First-principles data

| Compound | Symmetry | Method | G [GPa] | Young modulus [GPa] | Poisson's ratio | Mass density [g cm⁻³] | Bulk modulus (K) [GPa] | Universal anisotropy index (5G_V/G_R + K_V/K_R − 6) |
|---|---|---|---|---|---|---|---|---|
| PdIr₂Rh₃ | P4/mmm | DFT-r2SCAN | 153 | 389 | 0.27 | 15.7 | 286 | 0.17 |
| PtTmAs | P6₃/mmc | DFT-r2SCAN | 47.2 | 126 | 0.34 | 12.5 | 120 | 0.50 |
| AuAgLa₂Ge₂ | P3m1 | DFT-r2SCAN | 42.5 | 108 | 0.28 | 8.40 | 76.8 | 0.33 |
| LaNi2AsN | Cmcm | DFT-r2SCAN | 78.5 | 200 | 0.27 | 7.87 | 148 | 0.10 |